V at the coincidence interface of Cu(111) with Si-terminated 3C-SiC(111), one solute atom per 0.72 nm², matched at 13:9 surface cells, rotated by 13.9°, SiC strained by -1.4% and -1.4%
functional: RPBE
remark: not checked against measurements; an idealized interface, with no sites tried inside the SiC
segregation energy from a substitutional site in bulk Cu (negative if bound) (most stable site): -0.83 eV

solute In atom at the [1-10] symmetric tilt CSL boundary Σ19(331) in FCC Cu, one solute per 1.11 nm² of boundary area
functional: PBEsol
remark: the same calculation in r2SCAN missed its lab check
segregation energy from a substitutional site in bulk Cu (negative if bound) (most stable site): -0.48 eV